formula & symmetry & system & method & remark & result \\
\hline
bixbyite In₂O₃ & - & nitrogen substitutional on oxygen complexed with a nitrogen substitutional on oxygen, charge +2, spin 1, about C2 symmetry & r2SCAN on HSE06 geometries & - & total spin population on the In atoms 0.15 electrons; total spin population on the N atoms 1.64 electrons; total spin population on the O atoms 0.21 electrons \\
zincblende InP & F4̄3m & oxygen substitutional on phosphorus complexed with a sulfur substitutional on phosphorus, charge +1, spin 1/2, about Cs symmetry & PBEsol on HSE06 geometries & this charge is never the stable one & total spin population on the In atoms 0.44 electrons; total spin population on the O atoms 0.10 electrons; total spin population on the P atoms 0.43 electrons; total spin population on the S atoms 0.03 electrons \\